| Formula | System | Functional | Remark | Result |
|---|---|---|---|---|
| hydroxylated Al<sub>2</sub>O<sub>3</sub>(0001) of the α phase, with 5.1 terminal and 5.1 bridging OH groups per nm² | reaction O-H* + WF6 → O-WF5* + HF (first ligand exchange), in-plane supercell area of 1.37 nm² | r2SCAN+rVV10 | - | position of the slab's highest filled level on the vacuum scale prior to the reaction step -7.48 eV; position of the initial slab's lowest empty electronic state relative to E<sub>vac</sub> -1.76 eV; Δμ<sub>z</sub> per cell at the TS relative to the surface before reaction (z along the outward normal) -0.07 e Å |
| ZnSnO<sub>3</sub> with an amorphous structure | reaction Sn-O + HF → Sn-F + H-O of one molecule with one Sn-O bond, single 2.05 Å bond picked for low TS energy, attacked Sn 6-fold coordinated by O, leaving O 3-fold coordinated by Sn with its other bonds at 109° and 144° to this one | rev-vdW-DF2 on r2SCAN+rVV10 geometries | barely checked against measurements; a learned potential made the glass; probably about 0.2 eV too low, to judge by coupled cluster on molecules; the search is unsure in glasses with a metal; the attacked bond doesn't fully break | ΔE‡ relative to the molecule's lowest minimum beside the bond 0.26 eV |
| SnO<sub>2</sub>(110) (rutile, P4_2/mnm, clean surface) | etch step *Sn + *OH + HCl(g) → *Sn-Cl + H2O(g) (HCl turning OH into H2O; once the site has reacted with 1 HCl), simulation cell of 1.29 nm² | RPBE//r2SCAN+rVV10 | not checked against measurements; a better way to the gas may need less; sensitive to the slab's thickness | desorption energy of the gas-phase product 1.38 eV |
| amorphous InGaZnO<sub>4</sub> with 6.9 OH/nm² | gain peak (mostly the bend of OH bonded to Ga and In; the higher in wavenumber of 2 such) in the infrared difference spectrum (after less before, reacting groups only, field normal to the surface, 20 cm-1 line width) of the step O-H* + O-WF5* → (O)2WF4* + HF (earlier: WF6 binds at O-H and loses F as HF), in-plane cell area of 1.2 nm² | r2SCAN+rVV10 | not checked against measurements; one small patch, and a learned potential made the glass; the product may have lower forms | height-matched single-line IR intensity gained per simulation cell 5.2 km/mol |
| V_Ga near the SiO<sub>2</sub>/GaN interface on the polar faces of GaN | interface 1: Ga-polar GaN(0001) against SiO<sub>2</sub>, site 0.6 Å into GaN with 3 N and 1 O neighbours | r2SCAN meta-GGA | one site in one model; a metastable level in HSE06; includes a wider rearrangement of the stack; the carrier is trapped on other atoms nearby; not converged with the cell's size; the same calculation in HSE06 missed its lab check | E(+3/+2) − E<sub>V</sub>, with E<sub>V</sub> of GaN 0.74 eV |
| monoclinic hafnium(IV) oxide | zirconium–copper complex (Zr<sub>Hf</sub>–Cu<sub>i</sub>), charge state +3 | r2SCAN meta-GGA | such values missed their lab check | initial-state O 1s core-level binding energy shift relative to the pristine crystal for an atom 0.9 Å from the defect center 1.98 eV; initial-state O 1s core-level binding energy shift relative to the pristine crystal for an atom 2.1 Å from the defect center 0.59 eV; initial-state O 1s core-level binding energy shift relative to the pristine crystal for an atom 2.2 Å from the defect center 2.04 eV; initial-state O 1s core-level binding energy shift relative to the pristine crystal for an atom 2.3 Å from the defect center 0.74 eV; initial-state O 1s core-level binding energy shift relative to the pristine crystal for an atom 2.4 Å from the defect center 0.68 eV; initial-state O 1s core-level binding energy shift relative to the pristine crystal for an atom 3.0 Å from the defect center 2.02 eV |
| Sn on Ru's site in amorphous Ru50Zr50 | mean over sites | r2SCAN meta-GGA | not checked against measurements; a learned potential made the glass | E<sub>sub</sub> with μ_Sn and μ_Ru set to the bulk elements -0.26 eV |
| crystalline Si(001) with a nitrided SiO<sub>2</sub> overlayer | added N atom (bonded to 2 Si at 1.63 to 1.64 Å with an angle of 168°; 1.1 Å into the Si from the interface) at a regular Si-Si bond with added N (charge 0; spin moment 1 μB; 1.2 Å into the Si from the interface) in a stack | HSE06 hybrid DFT | one small model of the interface | IAO atomic charge of nitrogen in the electronic ground state -1.01 e |
| amorphous ternary oxide containing gallium and zinc in a mole ratio of 5 to 1 | Zn atom (bonded to 4 O; 3.65 Å from the defect) at interstitial H (charge +1; as a hydroxyl; nearest metals Ga at 2.4 Å, Ga at 2.5 Å, Ga at 2.9 Å, Ga at 3.0 Å and Ga at 3.0 Å) | HSE06 on r2SCAN geometries | such values missed their lab check; a learned potential made the glass | zinc-67 quadrupolar coupling C_Q -21.1 MHz |
| one Co atom adsorbed on two Cu monolayers grown pseudomorphically on Ir(111) | - | r2SCAN+rVV10 | not checked against measurements; the added element's arrangement is assumed | minimum activation energy for surface diffusion by hopping 0.058 eV; activation barrier for atomic exchange between the adatom and the surface layer 0.319 eV |
| amorphous SiO<sub>2</sub> with 4.1 OH/nm² | band of the antisymmetric Si-O stretch of O bonded to two Si (one mode per cell) at the reacting site before the step O-H* + O-SiH3* → (O)2SiH2* + H2 (earlier: SiH3(NiPr2) binds at O-H and loses NiPr2 as HNiPr2), in-plane cell area of 1.5 nm² | rev-vdW-DF2 | such values missed their lab check in r2SCAN+rVV10; one small patch, and a learned potential made the glass | harm. freq. 1025 1/cm |
| interstitial H in amorphous In-Ti oxide (In:Ti = 5:1) | 155-atom sample no. 5, Fermi level at the conduction band minimum, against ½H2 | DD-PBE0 | a learned potential made the glass; the activation energy is too high, to judge by measurements on In-Ga-Zn oxides | formation energy of the most stable site plus percolation barrier for migration, charge +1 0.55 eV |